DFT results

O6ReW [P4/mmm] by PBE -> lattice constant a 3.812 Å, lattice constant c 7.631 Å
N2TiW [P-6m2] by PBEsol -> lattice constant a 2.845 Å, lattice constant c 5.571 Å, density 11.04 g/cm³, mean distance to the nearest neighbour 2.142 Å, shortest distance between two atoms 2.130 Å
As3In5Sb2 [Cm] by PBE -> lattice constant a 14.91 Å, lattice constant b 4.510 Å, lattice constant c 11.03 Å, β of the conventional cell 119.6 °
BSb, freestanding sheet by PBE -> lattice constant a 3.738 Å, height between the outermost atoms 0.000 Å